Simulation summary

tetragonal (P42/nmc) HfO2 with Ca on 6.25% of the cation sites and compensating vacancies on 3.12% of the O sites, clamped to the polar phase's (111) plane at 0% biaxial strain, in its own lowest orientation, one quasi-random Hf30Ca2O62 cell by r²SCAN+rVV10 (remark: the tetragonal cell is distorted, and is tetragonal only on average) => mean interatomic distance from O to its bonded neighbors 2.143 Å